PBE gives orthorhombic HfGeO$_4$ in No. 65 (with the lattice vectors of HfSiO$_4$) a mean NN distance of 1.894 Å and an average nearest-neighbor distance at the 6-coordinate Ge site of 1.895 Å.